{"formula": "WMo2VSe8", "sg": "P3m1", "case": "Bi substituting for Mo (site 2 of 2), 1 in 6", "xc": "r²SCAN+rVV10", "lattice parameter a [Å]": 3.377, "length of lattice vector c [Å]": 25.93, "doped-site bond distance d_avg, averaged over the 6 nearest neighbours [Å]": 2.814, "relative variation of the volume per atom [%]": 3.486}
{"formula": "CuIrB", "sg": "Fdd2", "xc": "PBEsol", "E_f [eV atom⁻¹]": -0.17}